Q: What does r2SCAN+rVV10 give for $\mathrm{V_{Ni}}^{×}$ (next to 11 Ni and 1 Si) in Ni$_8$Si (I4/mmm, #139) (Ni-rich limit, 27-atom supercell) (remark: doubtful: it includes the strain energy of another functional's geometry)?
A: The energy of formation is 1.89 eV.

Q: What does BEEF-vdW give for $\mathrm{V_{Mg}}^{×}$ (site 3 of 3) in Mg$_5$Ag$_4$Cu (P4/mmm, #123) (40-atom host supercell, chemical potentials taken from the elemental phases) (remark: doubtful: it includes the strain energy of another functional's geometry)?
A: The energy of formation is 1.36 eV.

Task: estimate the HSE06 hybrid DFT result for $\mathrm{Ag_{Au}}^{×}$ in Au$_3$Ag$_2$Bi$_3$ (P6$_3$/mcm, #193) (32-atom host supercell, chemical potentials taken from the elemental phases) (remark: doubtful: it includes the strain energy of another functional's geometry).
Answer: energy of formation 0.16 eV

Q: What does DFT-LDA give for $\mathrm{V_{Br}}^{×}$ (site 1 of 2) in Cu$_2$HgBr$_3$I (Cm, #8) (35-atom host supercell, chemical potentials taken from the elemental phases) (remark: doubtful: it includes the strain energy of another functional's geometry)?
A: The energy of formation is 2.25 eV.

Task: estimate the AM05 result for $\mathrm{Cu_{i}}^{×}$ in ScCu$_4$Ga$_3$O$_8$ (P2/m, #10) (32-atom host supercell, chemical potentials taken from the elemental phases) (remark: doubtful: it includes the strain energy of another functional's geometry).
Answer: energy of formation 3.41 eV

Task: estimate the DFT (PBEsol) result for $\mathrm{C_{i}}^{×}$ in MnIr$_4$Ga$_3$ (I4/mmm, #139) (32-atom host supercell, chemical potentials taken from the elemental phases).
Answer: energy of formation 3.36 eV

Q: What does r2SCAN+rVV10 give for a neutral Cr-on-Mo antisite in Hf2Mo3Cr (R-3m) (24-atom cell, from the pure elements)?
A: The energy of formation is 0.48 eV.

Q: What does DFT (PBEsol) give for $\mathrm{V_{In}}^{×}$ (6-fold site) in SnGeIn$_4$Se$_8$ (R3m, #160) (28-atom host supercell, chemical potentials taken from the elemental phases)?
A: The energy of formation is 1.32 eV.

Q: What does DFT (PBEsol) give for $\mathrm{Cu_{Cr}}^{×}$ in Cu$_4$CrSe$_4$ (I$\bar{4}$2m, #121) (36-atom host supercell, chemical potentials taken from the elemental phases)?
A: The energy of formation is 0.46 eV.

Task: estimate the DFT-LDA result for $\mathrm{V_{N}}^{×}$ in antiperovskite Ca$_3$GeN (35-atom host supercell, chemical potentials taken from the elemental phases) (remark: doubtful: it includes the strain energy of another functional's geometry).
Answer: energy of formation 1.70 eV

Q: What does PET-OMAD-S (machine-learned potential) give for $\mathrm{La_{Ca}}^{×}$ in CaLa$_3$Se$_4$ (Pm$\bar{3}$m, #221) (32-atom host supercell, chemical potentials taken from the elemental phases)?
A: The energy of formation is 0.31 eV.

Q: What does HSE06 hybrid DFT give for $\mathrm{V_{Al}}^{×}$ (10-fold site) in Y$_3$Ru$_2$Al$_9$ (Immm, #71) (42-atom host supercell, chemical potentials taken from the elemental phases) (remark: doubtful: it includes the strain energy of another functional's geometry)?
A: The energy of formation is 2.24 eV.

Task: estimate the HSE06 hybrid DFT result for $\mathrm{Kr_{i}}^{×}$ in Ca$_6$InO$_8$ (Fm$\bar{3}$m, #225) (30-atom host supercell, chemical potentials taken from the elemental phases) (remark: doubtful: it includes the strain energy of another functional's geometry).
Answer: energy of formation 1.91 eV

Q: What does r2SCAN meta-GGA give for $\mathrm{V_{Mg}}^{×}$ (next to 3 Ag, 1 Mg and 12 Zn) in Mg$_3$AgZn$_8$ (P3m1, #156) (36-atom host supercell, chemical potentials taken from the elemental phases)?
A: The energy of formation is 1.22 eV.

Q: What does r2SCAN meta-GGA give for $\mathrm{V_{As}}^{×}$ (site 1 of 4) in Ga$_6$AlP$_3$As$_4$ (Cm, #8) (42-atom host supercell, chemical potentials taken from the elemental phases)?
A: The energy of formation is 3.55 eV.

Q: What does DFT (PBEsol) give for $\mathrm{Ni_{Pt}}^{×}$ (next to 4 Fe and 8 Pt) in Fe$_4$Pt$_5$Ni$_4$ (P$\bar{1}$, #2) (26-atom host supercell, chemical potentials taken from the elemental phases)?
A: The energy of formation is -0.01 eV.

Q: What does SevenNet-0 (machine-learned potential) give for $\mathrm{V_{Ta}}^{×}$ (3-fold site) in Ta$_4$B$_3$Sn (P6$_3$/mmc, #194) (48-atom host supercell, chemical potentials taken from the elemental phases)?
A: The energy of formation is 3.03 eV.

Task: estimate the DFT (PBEsol) result for $\mathrm{V_{O}}^{×}$ (site 4 of 4) in NaMnO$_4$ (sodium permanganate) (P2$_1$/c, #14) (24-atom host supercell, chemical potentials taken from the elemental phases).
Answer: energy of formation 1.64 eV

Q: What does MACE-MPA-0 (machine-learned potential) give for $\mathrm{V_{Ba}}^{×}$ (3-fold site) in Ba$_9$In$_4$N (P$\bar{1}$, #2) (28-atom host supercell, chemical potentials taken from the elemental phases)?
A: The energy of formation is 1.17 eV.

Q: What does MACE-MPA-0 (machine-learned potential) give for $\mathrm{V_{Ga}}^{×}$ (site 2 of 3) in InGa$_5$AsSb$_5$ (P2, #3) (24-atom host supercell, chemical potentials taken from the elemental phases)?
A: The energy of formation is 1.44 eV.

Task: estimate the WC result for $\mathrm{V_{Y}}^{×}$ (7-fold site) in Y$_3$NbO$_7$ (C222$_1$, #20) (44-atom host supercell, chemical potentials taken from the elemental phases) (remark: doubtful: it includes the strain energy of another functional's geometry).
Answer: energy of formation 13.76 eV

Q: What does HSE06 hybrid DFT give for $\mathrm{V_{Ga}}^{×}$ in InGaAsSb (Pmn2$_1$, #31) (32-atom host supercell, chemical potentials taken from the elemental phases) (remark: doubtful: it includes the strain energy of another functional's geometry)?
A: The energy of formation is 3.31 eV.

Task: estimate the r2SCAN+rVV10 result for $\mathrm{V_{Al}}^{×}$ (next to 9 Al and 3 Cu) in Cu$_2$Al$_5$ (R$\bar{3}$m, #166) (Al-rich limit, 49-atom supercell).
Answer: energy of formation 1.00 eV

Q: What does DFT (PBEsol) give for $\mathrm{V_{C}}^{×}$ in Ta$_3$NbC$_2$N$_2$ (P$\bar{6}$m2, #187) (32-atom host supercell, chemical potentials taken from the elemental phases)?
A: The energy of formation is 1.43 eV.